Simulation summary

Task: estimate the HSE result for AgAsO₃ in #182.
Answer: computed band gap 2.16 eV

Task: estimate the r²SCANh result for RuZr₂ThBa₂₄O₃₂ in #123.
Answer: computed band gap 2.35 eV